HfS2 (space group R-3m) was studied in r²SCAN+D3(BJ)-ATM, where its energy relative to the octahedral (1T) structure equals 6.02 meV/atom.